DFT results

Formula; Case; Theory; Remark; Core-level Ru 3d5/2 binding-energy shift (relative to the substrate's own line) [eV]
pristine RuAl (110) facet; "surface Ru atom (bonded to 6 Al and 4 Ru, and to O and Ru of the adsorbate; 0.1 Å below the adsorbate-free surface's top heavy atom; one of 2 alike) beside reacted RuO4 (split into O2Ru (on Al and Ru) and 2 × O (on Al and Ru)), coverage 1.00 per nm²"; RPBE ΔSCF on r2SCAN+rVV10 geometries; "its lab check passed, but had no case like this; other products may be lower"; 0.32